{"formula": "Ta1 W1", "case": "(100)-oriented slab, thickness ~11 Å, Mo replacing the outermost Ta atoms", "xc": "DFT (PBEsol)", "work function φ [eV]": 4.1}
{"formula": "Sn5Ge3Si2", "sg": "Cm", "xc": "PET-MAD-S 1.6 (machine-learned potential)", "G_VRH [GPa]": 28.26, "Hill-averaged Young's modulus [GPa]": 71.89, "ν_VRH": 0.272, "empirical-model Hv [GPa]": 4.267}
{"formula": "C1 Hf2 O1(10-10)", "sg": "R-3m, #166", "case": "d_slab = 3.8 Å", "xc": "DFT (PBE)", "mean nearest-neighbour (NN) spacing [Å]": 2.161, "film thickness t from the outermost nuclear positions [Å]": 3.572, "separation of the closest pair of atoms [Å]": 2.119}
{"formula": "Al3 C3 Sc1", "sg": "P63/mmc, #194", "case": "neutral Al vacancy (V_Al) (3-fold site), 42-atom host supercell, chemical potentials taken from the elemental phases", "xc": "DFT (PBEsol)", "energy of formation [eV]": 5.8}
{"formula": "delta-Ni2Al3(0001)", "sg": "P-3m1, #164", "case": "d_slab = 9.8 Å", "xc": "DFT (LDA)", "work function φ [eV]": 4.2}
{"formula": "MnP-type WP", "sg": "Pnma", "case": "(100) surface, 5.7 Å film", "xc": "DFT (PBEsol)", "density of states within about 0.2 eV of the Fermi energy [states/eV per atom]": 0.521}
{"formula": "Mo1 S8 Ta1 W2", "sg": "P3m1, #156", "xc": "PBE+D3(BJ)", "density of states within about 0.4 eV of the Fermi energy [states/eV per atom]": 0.174}
{"formula": "Ge1 S3 Se3 Sn2", "sg": "Cm, #8", "case": "nanosheet, number of layers: 1", "xc": "DFT (LDA)", "electron effective mass m* [m_0]": 0.31}
{"formula": "As2 B1 Ga1(11-20)", "sg": "R3m, #160", "case": "d_slab = 5.5 Å", "xc": "RPBE", "work function φ [eV]": 4.9}
{"formula": "TiCo2Al", "sg": "P4/mmm", "case": "neutral Al-on-Ti antisite, 32-atom cell", "xc": "DFT (PBEsol)", "average displacement of first-nearest-neighbor atoms away from the defect site [Å]": -0.004, "displacement d_max of the most displaced host atom [Å]": 0.043}
{"formula": "Hf1 N2 W1", "sg": "P-6m2, #187", "xc": "DFT (r2SCAN)", "density of states within about 0.2 eV of the Fermi energy [states/eV per atom]": 0.130}
{"formula": "Zn2Ti3O8", "sg": "R-3m", "case": "(0001) surface, 4.7 Å film", "xc": "RPBE", "remark": "doubtful: it includes the strain energy of another functional's geometry", "specific surface energy [J/m²]": 0.3}
{"formula": "Ca1 O3 Sr2", "sg": "P-3m1, #164", "case": "neutral O vacancy (V_O) (next to 6 Sr), 24-atom supercell under -2.4% (0001) biaxial strain ({111} of the parent cubic lattice)", "xc": "r²SCAN0", "theoretical width of the largest electronic gap close to E_F [eV]": 3.493, "theoretical HOMO-LUMO gap [eV]": 1.974}
{"formula": "In2 N5 Sc3", "sg": "I4/mmm, #139", "xc": "DFT (PBE)", "theoretical E_g [eV]": 0.5}
{"formula": "B2 HfCo(110)", "case": "d_slab = 11.1 Å", "xc": "DFT (PBEsol)", "remark": "doubtful", "net spin moment [μB per atom]": 0.0}
{"formula": "B1 calcium monoselenide", "xc": "PET-MAD-S 1.6 (machine-learned potential)", "atomic volume [Å³/atom]": 26}
{"formula": "Mo1 Se1 Te1", "case": "nanosheet", "xc": "optB88-vdW", "remark": "doubtful", "electron affinity (EA) [eV]": 4.9}
{"formula": "tetragonal silicon(IV) sulfide(110)", "sg": "I-42d, #122", "case": "d_slab = 7.8 Å", "xc": "DFT (LDA)", "electron affinity (EA) [eV]": 4.6}
{"formula": "beta-indium(II) selenide", "xc": "PBE+D3(BJ)", "atomic volume [Å³/atom]": 29}
{"formula": "Ru2CoNi", "sg": "Pmmm", "xc": "DFT (PBEsol)", "ν_VRH": 0.277, "polycrystalline longitudinal sound velocity [km/s]": 6.641, "shear sound speed (polycrystalline) [km/s]": 3.688, "Θ_D (elastic) [K]": 536.1}
{"formula": "Hf2 S3 Se5 Sn2", "sg": "Pm, #6", "case": "neutral Se vacancy (V_Se) (site 4 of 5), 24-atom host supercell, chemical potentials taken from the elemental phases", "xc": "PET-OMat-S+D3(BJ) (machine-learned potential)", "energy of formation [eV]": 2.0}
{"formula": "Pt", "sg": "Fm-3m", "case": "(001) surface, 17.9 Å film", "xc": "DFT (PBE)", "work function φ [eV]": 5.6, "expt.": "Pt (fcc, Fm-3m): work function = 5.5 eV (polycrystal)"}
{"formula": "rutile-type ruthenia(100)", "case": "d_slab = 4.5 Å", "xc": "DFT (PBEsol)", "work function φ [eV]": 5.4, "expt.": "RuO2 (P42/mnm): work function = 4.9 eV"}
{"formula": "Al1 As1 In2 Sb2", "sg": "P3m1, #156", "case": "neutral H interstitial (H_i), +2% biaxial strain in the (0001) plane of the ordered structure, 24-atom supercell, referenced to the pure elements", "xc": "DFT (PBEsol)", "remark": "doubtful", "energy of formation [eV]": 1.0}